Compound; Space group; System; Functional; Remark; Result
diamond cubic Si; Fd-3m; Zn on Si's site next to interstitial C, net spin 1 μB at charge -1 and 0 μB at charge -2, in a metastable form at charge -1; HSE; "the same atoms are lower as another defect; such values missed their lab check"; spectral width of the emission at T = 0 K (h⁺ capture, initial q = -2) 0.13 eV
baddeleyite-type HfO2; -; H in an interstitial position paired with Ta substituting for Hf, net spin moment: 1 μB for charge -1, 2 μB for charge -2, metastable defect configuration for charge -1; HISS; "the pair isn't bound at some charges; the host also self-traps holes; such values missed their lab check"; spectral width of the emission at T = 0 K (h⁺ capture, initial q = -2) 0.55 eV
β-Si3N4; P63/m; B on Si's site next to C on Si's site, net spin 2 μB at charge +1 and 1 μB at charge 0, in a metastable form at charge 0; DD-r2SCAN; such values missed their lab check; emission FWHM at 0 K for electron capture in charge state +1 0.70 eV
alpha-Al2O3; -; Hg substituting for Al, M_tot = 0 μ_B at q = -1, M_tot = 1 μ_B at q = -2; DD-r2SCAN; such values missed their lab check; spectral width of the emission at T = 0 K (h⁺ capture, initial q = -2) 0.70 eV
monoclinic Ga2O3; -; P substituting for O, O site in a shell of 3 Ga, mean radius 1.91 Å, charge states 0 and -1 with net moments of 1 μB and 0 μB respectively; HISS; "one charge is never the lowest (negative U); such values missed their lab check"; emission FWHM at 0 K for electron capture in charge state 0 0.51 eV
wurtzite GaN; P63mc, No. 186; Ta in an interstitial position, M_tot = 0 μ_B at q = +3, M_tot = 1 μ_B at q = +2; HISS; "the same atoms are lower as another defect; such values missed their lab check"; "emission FWHM at 0 K for electron capture in charge state +3 0.33 eV; spectral width of the emission at T = 0 K (h⁺ capture, initial q = +2) 0.30 eV"
ordered Hf0.5Zr0.5O2; Pc, No. 7; H in an interstitial position paired with Ta substituting for Hf, M_tot = 0 μ_B at q = +2, M_tot = 1 μ_B at q = +1; HISS; "one charge is never the lowest (negative U); the pair isn't bound at some charges; the host also self-traps holes; such values missed their lab check"; spectral width of the emission at T = 0 K (h⁺ capture, initial q = +1) 0.58 eV
wurtzite ZnO; P63mc; Mg on Zn's site next to a vacancy of O, net spin 1 μB at charge +1 and 0 μB at charge 0; HISS; "one charge is never the lowest (negative U); the pair isn't bound at some charges; such values missed their lab check"; spectral width of the emission at T = 0 K (h⁺ capture, initial q = 0) 0.44 eV